First-principles data

With DFT-PBEsol, we obtain for the (100) surface of Ag₃SiTe₄ (space group I4̄2m, tetragonal) (12.3 Å film) an ionization energy of 4.64 eV.
Calculations on the (001) surface of NaAg2Cl3 (space group I4/mmm) (16.4 Å film) with r2SCAN-L yield an ionization energy of 5.70 eV.